1. Ti₃NaF₁₀ (space group #43): r2SCAN+U nearest neighbours (Ti–F) 1.84 Å, nearest neighbours (Na–F) 2.14 Å
2. ThP₂N₄ (space group #5): DFT (r2SCAN) calculated band gap 2.31 eV